Compound & Space group & System & Theory & κ$_{C}$/(κ$_{P}$ + κ$_{C}$) at 300 K (phonon BTE, ML potential) [%] & Γ$_{4ph}$/Γ$_{total}$ of heat-carrying modes (300 K, BTE, ML potential) [%] & Phonon MFP at 50% of cumulative κ$_{L}$ at 300 K from the Boltzmann transport equation with an MLIP [nm] & BTE-calculated a-axis lattice thermal conductivity κ$_{L}$ at T = 300 K using a machine learning potential (MLP) [W m⁻¹ K⁻¹] & κ$_{ph}$,b (300 K, MLIP + BTE) [W m⁻¹ K⁻¹] & Phonon thermal conductivity along the c axis at 300 K from the BTE with an ML potential [W m⁻¹ K⁻¹] & measured \\
\hline
Mg$_{2}$CdV$_{2}$O$_{8}$ & P2$_{1}$/c & temperature: 300 & Boltzmann equation in PET-MAD, on a structure that the potential relaxed and DFT didn't & 62.16 & 17.9 & 1.2 & 1.11 & 1.17 & 1.56 & - \\
Cs2InGaTe4 & C2/c & temperature: 300 & Boltzmann equation in PET-MAD, on a structure that the potential relaxed and DFT didn't & 42.15 & 16.7 & 13.8 & 0.29 & 0.29 & 0.17 & - \\
FeAlO$_{3}$ & R-3 & temperature: 300 & Boltzmann equation in PET-OMat, on a structure that the potential relaxed and DFT didn't & 3.26 & 3.7 & 45.0 & 13.96 & 13.96 & 15.51 & - \\
Cs2Mg8Te9 & Pm-3m & temperature: 300 & Boltzmann equation in PET-MAD, on a structure that the potential relaxed and DFT didn't & 14.90 & 5.4 & 54.4 & 0.76 & 0.76 & 0.76 & - \\
ZnPt$_{3}$O$_{7}$ & Pmn2$_{1}$ & temperature: 300 & Boltzmann equation in PET-MAD, on a structure that the potential relaxed and DFT didn't & 1.00 & 8.0 & 66.1 & 49.76 & 11.20 & 10.09 & - \\
Cu$_{3}$VTeS$_{3}$ & R3m & temperature: 300, grain: 50 & Boltzmann equation in PET-MAD, on a structure that the potential relaxed and DFT didn't & 0.75 & 13.5 & 121.3 & 7.24 & 7.24 & 7.31 & - \\
HfSnO4 & Cmmm & temperature: 300 & Boltzmann equation in PET-MAD, on a structure that the potential relaxed and DFT didn't & 0.68 & 4.1 & 69.1 & 24.61 & 26.57 & 44.31 & - \\
GaGeTe & R-3m & temperature: 300, grain: 50 & Boltzmann equation in PET-MAD, on a structure that the potential relaxed and DFT didn't & 0.27 & 7.6 & 140.3 & 22.80 & 22.80 & 2.49 & - \\
MgNiPd2O6 & Cmmm & temperature: 300 & Boltzmann equation in PET-MAD, on a structure that the potential relaxed and DFT didn't & 1.81 & 10.5 & 96.0 & 15.70 & 13.62 & 25.00 & - \\
vanadium pentoxide & P4/n & temperature: 300 & Boltzmann equation in PET-MAD, on a structure that the potential relaxed and DFT didn't & 13.19 & 13.3 & 13.8 & 4.95 & 4.95 & 1.42 & V2O5 (Pmmn): thermal conductivity 4.4 W/(m K) (298 K) \\
CuPdO2 & Pmmm & temperature: 300 & Boltzmann equation in PET-MAD, on a structure that the potential relaxed and DFT didn't & 0.00 & 7.0 & 73.3 & 32.06 & 58.96 & 34.97 & - \\
CaPd$_{3}$O$_{6}$ & Cmmm & temperature: 300 & Boltzmann equation in PET-MAD, on a structure that the potential relaxed and DFT didn't & 0.84 & 5.3 & 122.3 & 31.09 & 24.69 & 35.41 & - \\
Mg$_{2}$ScNbO$_{6}$ & R3 & temperature: 300 & Boltzmann equation in PET-MAD, on a structure that the potential relaxed and DFT didn't & 5.00 & 3.0 & 36.6 & 8.93 & 8.93 & 9.18 & - \\
Rb$_{2}$LiBiO$_{3}$ & P2$_{1}$3 & temperature: 300 & Boltzmann equation in PET-MAD, on a structure that the potential relaxed and DFT didn't & 17.00 & 11.0 & 31.0 & 1.15 & 1.15 & 1.15 & - \\
Dy6WO12 & P21/c & temperature: 300 & Boltzmann equation in PET-OMat, on a structure that the potential relaxed and DFT didn't & 51.09 & 8.7 & 8.6 & 1.11 & 1.35 & 1.16 & - \\
rhombohedral BeScTiBO6 & No. 146 & temperature: 300, grain: 20 & Boltzmann equation in PET-MAD, on a structure that the potential relaxed and DFT didn't & 3.68 & 3.7 & 24.2 & 10.58 & 10.58 & 8.80 & - \\
ZnGeN2 & Pmc21 & temperature: 300 & Boltzmann equation in PET-MAD, on a structure that the potential relaxed and DFT didn't & 0.16 & 3.4 & 466.1 & 83.15 & 67.31 & 76.61 & - \\
MgBe2V2O8 & P-3 & temperature: 300 & Boltzmann equation in PET-MAD, on a structure that the potential relaxed and DFT didn't & 2.21 & 4.1 & 49.9 & 14.73 & 14.73 & 10.26 & - \\
Ag$_{2}$ZnGa$_{2}$Te$_{5}$ & C2 & temperature: 300 & Boltzmann equation in PET-MAD, on a structure that the potential relaxed and DFT didn't & 3.50 & 18.5 & 100.7 & 2.36 & 2.13 & 2.62 & - \\
La$_{2}$NiO$_{4}$ & I4/mmm & temperature: 300 & Boltzmann equation in PET-MAD, on a structure that the potential relaxed and DFT didn't & 4.17 & 7.9 & 7.9 & 8.55 & 8.55 & 2.19 & - \\
PbHfO4 & P2/m & temperature: 300 & Boltzmann equation in PET-MAD, on a structure that the potential relaxed and DFT didn't & 4.69 & 5.8 & 30.5 & 9.57 & 14.38 & 11.95 & - \\
CsTiMoAsO$_{8}$ & P3 & temperature: 300 & Boltzmann equation in PET-MAD, on a structure that the potential relaxed and DFT didn't & 32.25 & 19.4 & 2.6 & 1.25 & 1.25 & 0.50 & - \\
NaCu$_{3}$Sn$_{2}$O$_{6}$ & C2/m & temperature: 300, grain: 50 & Boltzmann equation in PET-MAD, on a structure that the potential relaxed and DFT didn't & 1.79 & 16.5 & 104.5 & 9.34 & 6.80 & 18.87 & - \\
Ba$_{2}$Sr$_{2}$AlAsO$_{8}$ & Pc & temperature: 300 & Boltzmann equation in PET-MAD, on a structure that the potential relaxed and DFT didn't & 48.87 & 18.6 & 3.1 & 0.90 & 0.92 & 0.76 & - \\
CdZnSe$_{2}$ & P-4m2 & temperature: 300, grain: 50 & Boltzmann equation in PET-MAD, on a structure that the potential relaxed and DFT didn't & 0.91 & 16.8 & 108.9 & 8.02 & 8.02 & 6.96 & - \\
zincblende magnesium telluride & - & temperature: 300 & Boltzmann equation in PET-MAD, on a structure that the potential relaxed and DFT didn't & 1.05 & 19.7 & 196.3 & 17.08 & 17.08 & 17.08 & - \\
MgNiGe$_{2}$O$_{6}$ & R3 & temperature: 300 & Boltzmann equation in PET-OMat, on a structure that the potential relaxed and DFT didn't & 2.85 & 3.2 & 57.1 & 12.21 & 12.21 & 10.41 & - \\
La$_{2}$CuCdPO$_{2}$Se & P4/nmm & temperature: 300 & Boltzmann equation in PET-MAD, on a structure that the potential relaxed and DFT didn't & 6.60 & 12.8 & 6.5 & 3.52 & 3.52 & 0.75 & - \\
LaNb$_{3}$O$_{6}$ & P-62m & temperature: 300 & Boltzmann equation in PET-MAD, on a structure that the potential relaxed and DFT didn't & 0.70 & 3.2 & 42.1 & 31.74 & 31.74 & 11.93 & - \\
Si$_{3}$As$_{4}$ & P2$_{1}$/m & temperature: 300 & Boltzmann equation in PET-MAD, on a structure that the potential relaxed and DFT didn't & 0.53 & 8.2 & 112.0 & 6.30 & 28.72 & 2.53 & - \\
La$_{6}$CuIn$_{3}$Te$_{14}$ & P3 & temperature: 300 & Boltzmann equation in PET-MAD, on a structure that the potential relaxed and DFT didn't & 26.42 & 6.0 & 22.7 & 0.52 & 0.52 & 0.51 & - \\
calcium metavanadate & Pbcn & temperature: 300 & Boltzmann equation in PET-MAD, on a structure that the potential relaxed and DFT didn't & 34.81 & 28.6 & 2.4 & 0.84 & 0.93 & 2.78 & - \\